## Cd2Zn2S3Se (P3m1)
r2SCAN meta-GGA results
remark: without LO-TO splitting
maximum zone-center phonon frequency (no LO-TO splitting): 329 cm⁻¹

## Al4TeSe2S (Cm)
PET-OMat-S (machine-learned potential) results
remark: without LO-TO splitting
maximum zone-center phonon frequency (no LO-TO splitting): 433 cm⁻¹

## YSc2N3 (Immm)
DFT (PBE) results
remark: without LO-TO splitting
maximum zone-center phonon frequency (no LO-TO splitting): 534 cm⁻¹

## cubic perovskite yttrium orthoaluminate, pressurized to 10 GPa
DFT (PBE) results
remark: without LO-TO splitting
maximum zone-center phonon frequency (no LO-TO splitting): 823 cm⁻¹

## WTeO6 (P4/mmm)
SevenNet-0 (machine-learned potential) results
remark: without LO-TO splitting
maximum zone-center phonon frequency (no LO-TO splitting): 936 cm⁻¹

## LaPtSb (F-43m), with the lattice vectors of HoPtSb
PET-OMat-S (machine-learned potential) results
remark: without LO-TO splitting
maximum zone-center phonon frequency (no LO-TO splitting): 181 cm⁻¹

## zirconium mononitride (ZrN) (P6_3/mmc), (10-10) in-plane biaxial strain of +2.25%, no out-of-plane cell relaxation
PET-OMat-S (machine-learned potential) results
remark: without LO-TO splitting
maximum zone-center phonon frequency (no LO-TO splitting): 575 cm⁻¹

## In2Ga3Sc3N8 (Pm)
PET-OMAD-S (machine-learned potential) results
remark: without LO-TO splitting
maximum zone-center phonon frequency (no LO-TO splitting): 657 cm⁻¹

## BaSrHf2O6 (Pmm2)
DFT (PBE) results
remark: without LO-TO splitting
maximum zone-center phonon frequency (no LO-TO splitting): 746 cm⁻¹

## ZnSnO2 (P4mm)
PBE+D3(BJ) results
remark: without LO-TO splitting
maximum zone-center phonon frequency (no LO-TO splitting): 518 cm⁻¹

## Na2TaNbO6 (R3), +0.75% (0001) biaxial strain
PET-OMat-S (machine-learned potential) results
remark: without LO-TO splitting
maximum zone-center phonon frequency (no LO-TO splitting): 755 cm⁻¹

## Cd3ZnSe2Te2 (P3m1), uniaxial strain ε = -4.5% along [0001]
DFT (PBE) results
remark: without LO-TO splitting
maximum zone-center phonon frequency (no LO-TO splitting): 214 cm⁻¹

## ferrous sulfide (FeS) (P4/nmm), -0.8% (001) biaxial strain
PBE+D3(BJ) results
remark: without LO-TO splitting
maximum zone-center phonon frequency (no LO-TO splitting): 424 cm⁻¹

## AlB2-type yttrium diboride (P6/mmm), +2% (0001) biaxial strain
DFT (PBE) results
remark: without LO-TO splitting
maximum zone-center phonon frequency (no LO-TO splitting): 571 cm⁻¹

## antifluorite potassium telluride
PET-MAD-S 1.6+D3(BJ) (machine-learned potential) results
remark: without LO-TO splitting
maximum zone-center phonon frequency (no LO-TO splitting): 117 cm⁻¹

## RuNiSi4 (P4/mmm)
r2SCAN meta-GGA results
remark: without LO-TO splitting
maximum zone-center phonon frequency (no LO-TO splitting): 396 cm⁻¹